Compound; Space group; Theory; Remark; Result
Na2ZnPbSeS3; Cm, #8; PBEsol; doubtful: the gap is so narrow that the bands may be inverted; direction-averaged hole mass mh (harmonic mean) 1.375 m_0
TlInF2; Imma, #74; r²SCAN+rVV10; doubtful; direction-averaged hole mass mh (harmonic mean) 0.996 m_0
LiZrPdAl; F-43m; mTASK; doubtful; direction-averaged hole mass mh (harmonic mean) 0.709 m_0
GdCuO2; P63/mmc, #194; HSE06; -; "direction-averaged hole mass mh (harmonic mean) 3.033 m_0; modulus of rigidity (Hill average) 35.20 GPa; Hill-averaged Young's modulus 96.19 GPa; C11 183.7 GPa; C12 66.73 GPa; C13 84.73 GPa"
In2GaAlSbAs2P; Cm; r2SCAN; -; "direction-averaged hole mass mh (harmonic mean) 0.110 m_0; ω_max(Γ) of the simulation cell 356.2 cm-1; energy of mixing ΔE_mix (reference states: In2GaAlAs3P and In2GaAlSb3P, both in space group Cm) 21.82 meV per atom"
AuAgS4; P2/c, #13; r2SCAN; -; "direction-averaged hole mass mh (harmonic mean) 0.499 m_0; modulus of rigidity (Hill average) 19.21 GPa; Hill-averaged Young's modulus 50.20 GPa; polycrystalline Poisson's ratio ν (Hill average) 0.306; polycrystalline longitudinal sound velocity 3.460 km/s"
Mg2BiSbO6; R-3, #148; PBEsol; -; "direction-averaged hole mass mh (harmonic mean) 2.206 m_0; modulus of rigidity (Hill average) 77.80 GPa; Hill-averaged Young's modulus 198.3 GPa; C11 260.2 GPa; C12 99.25 GPa"
Ba2LiO2Br; R-3m, #166; r2SCAN; doubtful; direction-averaged hole mass mh (harmonic mean) 2.091 m_0
Ir4As4Se3S; R3; PBEsol; -; "direction-averaged hole mass mh (harmonic mean) 0.453 m_0; modulus of rigidity (Hill average) 108.5 GPa; Hill-averaged Young's modulus 270.4 GPa; C11 310.5 GPa; C12 94.82 GPa"
CdZn4S3Te2; R3m; vdW-DF-C09; -; direction-averaged hole mass mh (harmonic mean) 0.240 m_0
At2I; C2, #5; LDA; doubtful; direction-averaged hole mass mh (harmonic mean) 0.357 m_0
Mg2GeSiSb4; I-4, #82; r²SCAN+D3(BJ)-ATM; -; direction-averaged hole mass mh (harmonic mean) 0.175 m_0